Simulation summary

vdW-DF-cx predicts that SrPbTi2O6 [P4/mmm, No. 123] (-3% biaxial strain parallel to (001), zero out-of-plane strain) has a hole mass (harmonic mean over directions) of 0.746 m_e. WC predicts that VHf2NbO8 [Cmm2, No. 35] (remark: doubtful: it includes the strain energy of another functional's geometry) has a formation energy of -3.00 eV per atom. DFT (PBE) predicts that ScBiAl2O6 [R3, No. 146] (under uniaxial strain of -0.8% in the [0001] direction) has a mean transverse strain of 0.122 %. DFT (PBEsol) predicts that Al3P2As [P3m1, No. 156] has a lowest optical phonon at the zone centre (negative if imaginary) of 74.86 cm⁻¹ and a mean electronic relative permittivity of 8.703. MACE-MPA-0 (machine-learned potential) gives Cr3TiN [R-3m, No. 166] (remark: doubtful) a shear modulus (Hill average) of 55.19 GPa, a Young's modulus (Hill average) of 152.3 GPa, a highest zone-centre vibration of the computed cell of 605.0 cm⁻¹, a Poisson's ratio (Hill average) of 0.380, a longitudinal speed of sound in a polycrystal of 6.706 km/s and a transverse speed of sound in a polycrystal of 2.954 km/s. In the lab, CsF (Fm-3m) shows a Debye temperature of 245 K. PBE+SOC gives cesium fluoride [F-43m, No. 216] a transverse speed of sound in a polycrystal of 0.950 km/s and an elastic Debye temperature of 97.54 K. DFT (PBEsol) gives TiMo2SnS8 [C2/m, No. 12] (under uniaxial strain of +0.75% in the [100] direction) a longest distance from Mo to its first shell of neighbours of 2.412 Å and a mean transverse strain of -0.147 %. MACE-MPA-0 (machine-learned potential) gives Si2GeC [Cm, No. 8] (under uniaxial strain of -1% in the [010] direction) (remark: doubtful: it relaxed to a cell whose proportions differ from the given one's by over 8%) an energy relative to the unstrained cell of 0.468 meV/atom and a uniaxial stress, positive in tension of -1.013 GPa.